rhombohedral HgSiF6 (space group R-3)
functional: r2SCAN+rVV10
incompressibility: 43 GPa

Nb4VSi3 (space group I4/mcm)
functional: r2SCAN meta-GGA
incompressibility: 207 GPa

cubic TaW31 (space group Fm-3m)
functional: r2SCAN meta-GGA
incompressibility: 319 GPa

rhombohedral LaY2Pt9 (space group R-3m)
functional: r2SCAN meta-GGA
incompressibility: 185 GPa